Calculations on S segregant at the Al-terminated Mo(110)/α-Al$_{2}$O$_{3}$(0001) coincidence interface (one solute atom per 0.77 nm², matched at 11:4 surface cells, rotated by 7.1°, Al2O3 strained by 2.4% and -3.9%) with DFT-r2SCAN (remark: not checked against measurements; an idealized interface, with no sites tried inside the Al2O3; the cell's two interfaces act on each other across the thin layer) yield a solute free-surface segregation energy, Mo fracture surface vs bulk Mo substitutional site (negative if favourable) of -4.81 eV.